Simulation summary

CaPbTi2O6 (space group P4/mmm) by DFT (PBE) → calculated energy band gap 1.9 eV
MnSiN2 (space group Pna21), +2.4% biaxial strain in the (001) plane by DFT (PBEsol) (remark: doubtful) → elastic strain energy 10.69 meV atom⁻¹
ordered Si0.5Ge0.25Sn0.25 (space group R3m), -0.5% uniaxial strain along [11-20] by GFN1-xTB (tight binding) → atomic volume 25 Å3/atom
Pb4C3Ge (space group P-4m2), -1% biaxial strain in the (001) plane by r2SCAN meta-GGA (remark: doubtful) → elastic strain energy 1.515 meV atom⁻¹